Calculated properties

DFT (r2SCAN) run on GaIn₂As₃ [P3m1, trigonal], on the lattice of In2GaSb3 finished: Voigt–Reuss–Hill shear modulus = 22.40 GPa, E_VRH = 45.86 GPa, c11 = 47.64 GPa, c12 = 2.83 GPa, c13 = -1.55 GPa, c33 = 49.72 GPa
GFN1-xTB (tight binding) run on ordered Sn₀.₃Si₀.₂Ge₀.₅ [R3m, rhombohedral] finished: Voigt–Reuss–Hill shear modulus = 24.81 GPa, E_VRH = 65.77 GPa, c11 = 94.62 GPa, c12 = 46.93 GPa, c13 = 41.15 GPa, c33 = 119.0 GPa
PET-OMat-S+D3(BJ) (machine-learned potential) run on ScIn₅N₆ [P31m, trigonal] finished: Voigt–Reuss–Hill shear modulus = 53.61 GPa, E_VRH = 141.3 GPa, c11 = 206.8 GPa, c12 = 102.5 GPa, c13 = 86.17 GPa, c33 = 200.1 GPa
DFT (PBE) run on cubic ZnS finished: Voigt–Reuss–Hill shear modulus = 32.92 GPa, E_VRH = 85.09 GPa, c11 = 95.22 GPa, c12 = 54.87 GPa, c44 = 45.70 GPa [lab value: shear modulus 32.3 GPa (sphalerite), Young's modulus 73.8 GPa (multispectral grade, hot isostatically pressed), C11 98.1 GPa (zinc blende), C12 65.3 GPa (cubic, 293 K), C44 44.3 GPa (zincblende)]
SevenNet-l3i5 (machine-learned potential) run on Mo₂HfN₃ [P-6m2, hexagonal] finished: Voigt–Reuss–Hill shear modulus = 100.8 GPa, E_VRH = 271.6 GPa, energy per atom referenced to the P-3m1 atomic arrangement = -8.966 meV/atom
PET-MAD-S 1.6 (machine-learned potential) run on Al₃CuIrMo₃ [P3m1, trigonal] finished: Voigt–Reuss–Hill shear modulus = 73.08 GPa, E_VRH = 190.9 GPa, c11 = 268.6 GPa, c12 = 111.6 GPa, c13 = 99.08 GPa, c33 = 320.2 GPa
DFT (PBEsol) run on ordered HgSe₀.₅Te₀.₅ [P-4m2, tetragonal] (remark: doubtful) finished: Voigt–Reuss–Hill shear modulus = 12.47 GPa, E_VRH = 34.31 GPa, c11 = 68.44 GPa, c12 = 30.11 GPa, c13 = 40.81 GPa, c33 = 55.68 GPa
EAM (force field) run on Ni₃Co₃Fe₂ [P-4m2, tetragonal] finished: Voigt–Reuss–Hill shear modulus = 60.30 GPa, E_VRH = 160.7 GPa, c11 = 193.3 GPa, c12 = 143.7 GPa, c13 = 143.1 GPa, c33 = 192.9 GPa
MACE-MPA-0 (machine-learned potential) run on CoRu₂W [P4/mmm, tetragonal] finished: Voigt–Reuss–Hill shear modulus = 153.2 GPa, E_VRH = 394.9 GPa, c11 = 496.3 GPa, c12 = 211.0 GPa, c13 = 250.3 GPa, c33 = 399.1 GPa
DFT (PBE) run on Cu2InGaO4 [P-3m1] finished: Voigt–Reuss–Hill shear modulus = 41.74 GPa, E_VRH = 113.1 GPa, c11 = 170.6 GPa, c12 = 78.71 GPa, c13 = 95.55 GPa
DFT-LDA run on KC [Immm, orthorhombic] finished: Voigt–Reuss–Hill shear modulus = 8.62 GPa, E_VRH = 23.41 GPa, relative total energy (I41/acd phase taken as zero) = 2.250 meV/atom, polycrystalline Poisson's ratio ν (Hill average) = 0.357, polycrystalline longitudinal sound velocity = 4.696 km/s
SevenNet-l3i5 (machine-learned potential) run on Ir₃V [Pm-3m, cubic] finished: Voigt–Reuss–Hill shear modulus = 153.2 GPa, E_VRH = 396.3 GPa, c11 = 451.8 GPa, c12 = 253.1 GPa, c44 = 204.9 GPa, polycrystalline Poisson's ratio ν (Hill average) = 0.293
MACE-MPA-0 (machine-learned potential) run on NiPdCoFe [Pmmm, orthorhombic] finished: Voigt–Reuss–Hill shear modulus = 90.75 GPa, E_VRH = 233.3 GPa, polycrystalline Poisson's ratio ν (Hill average) = 0.285, polycrystalline longitudinal sound velocity = 5.706 km/s, S-wave velocity of the polycrystalline material = 3.128 km/s, elastic Debye temperature θ_D = 447.1 K
PET-OMAD-S (machine-learned potential) run on RuTiW₂O₈ [Pm, monoclinic] finished: Voigt–Reuss–Hill shear modulus = 101.2 GPa, E_VRH = 265.1 GPa
SevenNet-0+D3(BJ) (machine-learned potential) run on Be₂HgS₂Se [Imm2, orthorhombic] finished: Voigt–Reuss–Hill shear modulus = 29.87 GPa, E_VRH = 77.35 GPa, polycrystalline Poisson's ratio ν (Hill average) = 0.295, polycrystalline longitudinal sound velocity = 4.279 km/s, S-wave velocity of the polycrystalline material = 2.308 km/s, elastic Debye temperature θ_D = 293.5 K
DFT (PBEsol) run on ordered Ge₀.₅Si₀.₅O₂ [Cmmm, orthorhombic] finished: Voigt–Reuss–Hill shear modulus = 167.0 GPa, E_VRH = 413.3 GPa, polycrystalline Poisson's ratio ν (Hill average) = 0.238, polycrystalline longitudinal sound velocity = 9.580 km/s, S-wave velocity of the polycrystalline material = 5.620 km/s
PET-OMat-S (machine-learned potential) run on CSi₅ [P3m1, trigonal] finished: Voigt–Reuss–Hill shear modulus = 61.05 GPa, E_VRH = 151.9 GPa, c11 = 165.5 GPa, c12 = 49.51 GPa, c13 = 57.44 GPa, c33 = 246.7 GPa
DFT (PBE) run on ScGa2AlO6 [R3] finished: Voigt–Reuss–Hill shear modulus = 87.39 GPa, E_VRH = 227.4 GPa, c11 = 345.1 GPa, c12 = 157.8 GPa, c13 = 106.8 GPa
DFT (PBE) run on GaIn₂Sb₃ [I-4m2, tetragonal] (remark: doubtful) finished: Voigt–Reuss–Hill shear modulus = 20.44 GPa, E_VRH = 52.19 GPa, c11 = 68.10 GPa, c12 = 19.34 GPa, c13 = 29.01 GPa, c33 = 59.71 GPa
MACE-MPA-0 (machine-learned potential) run on Ge5SiN8 [R-3m] finished: Voigt–Reuss–Hill shear modulus = 160.3 GPa, E_VRH = 381.8 GPa, c11 = 445.8 GPa, c12 = 94.60 GPa, c13 = 72.12 GPa, c33 = 485.9 GPa
GFN1-xTB (tight binding) run on Ti₃HfC₃N [R3m, rhombohedral] finished: Voigt–Reuss–Hill shear modulus = 126.4 GPa, E_VRH = 320.7 GPa, c11 = 408.8 GPa, c12 = 148.1 GPa, c13 = 141.9 GPa, c33 = 396.0 GPa
SevenNet-0 (machine-learned potential) run on HfNbO4 [I41/amd] finished: Voigt–Reuss–Hill shear modulus = 73.74 GPa, E_VRH = 198.9 GPa, c11 = 396.2 GPa, c12 = 131.7 GPa, c13 = 127.7 GPa, c33 = 408.6 GPa
PET-OMAD-S (machine-learned potential) run on orthorhombic FeSe₂ finished: Voigt–Reuss–Hill shear modulus = 90.52 GPa, E_VRH = 219.3 GPa, polycrystalline Poisson's ratio ν (Hill average) = 0.211, polycrystalline longitudinal sound velocity = 5.763 km/s, S-wave velocity of the polycrystalline material = 3.486 km/s, elastic Debye temperature θ_D = 456.4 K [lab value: Debye temperature 366 K (calorimetric, near 0 K, from T^3 law)]
PET-OMat-S+D3(BJ) (machine-learned potential) run on ordered GaP₀.₅As₀.₅ [P3m1, trigonal] finished: Voigt–Reuss–Hill shear modulus = 43.06 GPa, E_VRH = 107.9 GPa, c11 = 137.0 GPa, c12 = 51.69 GPa, c13 = 29.10 GPa, c33 = 160.3 GPa